{"compound": "triclinic Bi₂NbO₅Cl", "space_group": "P-1", "method": "r2SCAN+D4", "formation energy [eV/atom]": -2.04}
{"compound": "Ru3BiSb5", "space_group": "Pc", "system": "(010) surface", "method": "r²SCAN", "remark": "on (010), next to Ru", "dissociative adsorption barrier of gas-phase H₂ (r2SCAN) [eV]": 0.3, "dissociation barrier of adsorbed H₂ (r2SCAN) [eV]": 0.95, "transition-state (TS) energy for H₂ splitting at the r2SCAN level [eV]": 0.30, "r2SCAN dissociative adsorption energy of H₂ (adjacent fragments) [eV]": 0.15}
{"compound": "cubic Cs₃NaSe", "space_group": "Pm-3m", "method": "r2SCAN+rVV10", "magnetic moment per atom [μB per atom]": 0.00}
{"compound": "Ta2CSe", "space_group": "P-3m1", "method": "r²SCAN", "incompressibility [GPa]": 72}
{"compound": "trigonal Zr₃C₂", "space_group": "P-3m1", "method": "r2SCAN+rVV10", "formation energy [eV/atom]": -0.86}
{"compound": "monoclinic scandium orthovanadate(001) surface", "space_group": "C2/m", "method": "HSE06, as a correction to r2SCAN+rVV10", "remark": "the crystal distorts in a learned potential", "ionization energy I from DFT-HSE06 [eV]": 7.84, "electron affinity χ of the lowest-energy surface calculated with HSE06 [eV]": 4.18}
{"compound": "monoclinic NaCaGeTeSe₂", "space_group": "C2/m", "method": "r2SCAN+rVV10", "shear modulus G [GPa]": 17, "Young's modulus (Y) [GPa]": 44}
{"compound": "monoclinic Cd₃I₅", "space_group": "C2/m", "method": "r2SCAN+rVV10", "D_calc [g/cc]": 5.40, "energy relative to competing phases [meV/atom]": 27, "cohesive energy (E_coh) [eV/atom]": 2.05}
{"compound": "tetragonal Ir₂In₃", "space_group": "I4/mmm", "method": "r²SCAN", "magnetic moment per atom [μB per atom]": 0.00}
{"compound": "Te3SO12", "space_group": "P-1", "method": "r²SCAN", "shear modulus G [GPa]": 46, "Young's modulus (Y) [GPa]": 103}
{"compound": "orthorhombic MgCdNiO₄", "space_group": "Imma", "method": "r²SCAN", "volume per atom [Å³/atom]": 11.1}
{"compound": "In4SnSe2S6", "space_group": "Cm", "method": "r2SCAN+rVV10", "incompressibility [GPa]": 52}
{"compound": "Ge3B7As3N7", "space_group": "P3", "system": "neutral N vacancy, N-rich", "method": "r²SCAN", "energy of formation [eV]": 7.53}
{"compound": "orthorhombic Cu₃ScTe₃", "space_group": "Imm2", "method": "r2SCAN+rVV10", "incompressibility [GPa]": 57}
{"compound": "orthorhombic La₂Ru₃Ge₅(101) surface", "space_group": "Ibam", "method": "r²SCAN", "surface energy per unit area [J/m2]": 1.19}
{"compound": "LaPaTi2N4", "space_group": "Pmmn", "method": "r²SCAN", "volume per atom [Å³/atom]": 13.2}
{"compound": "trigonal Pt₈Al", "space_group": "P-31m", "method": "r²SCAN", "incompressibility [GPa]": 260}
{"compound": "AlSi3C3N", "space_group": "P3m1", "method": "evGW0", "computed E_gap [eV]": 4.05}
{"compound": "rhombohedral Ba₄IrO₆", "space_group": "R-3c", "method": "r²SCAN", "Wulff-shape surface energy Σγ_hkl A_hkl/ΣA_hkl [J/m2]": 0.78, "relative area of the most exposed facet family in the Wulff construction [%]": 39, "Wulff shape flatness": 1, "elongation of the equilibrium morphology": 1.34, "sphericity (Wulff construction)": 0.93, "E_f of a 5 nm nanoparticle [eV/atom]": -2.274}
{"compound": "rhombohedral Ta₄MnAl₇", "space_group": "R-3m", "method": "r²SCAN", "incompressibility [GPa]": 166}
{"compound": "monoclinic Sr₂Cu₂ThS₅", "space_group": "C2/m", "method": "r²SCAN", "r2SCAN electronic dielectric constant": 6.25}
{"compound": "rhombohedral CsTa₃O₆", "space_group": "R-3", "method": "r2SCAN+rVV10", "formation energy [eV/atom]": -2.67}
{"compound": "Zr4BN2", "space_group": "Cmcm", "system": "(130) surface", "method": "r²SCAN", "work function [eV]": 3.43}
{"compound": "KBa7Fe3GeS16", "space_group": "Pm", "method": "r2SCAN+rVV10", "incompressibility [GPa]": 40}